{"compound": "Na₂YAgIBr₅", "space_group": "P1", "method": "PBEsol", "remark": "doubtful: the cell and its end members may not have kept one structure", "excess enthalpy over a mechanical mixture of R3 Na₂YAgI₆ and R3 Na₂YAgBr₆ [meV per atom]": 0.227}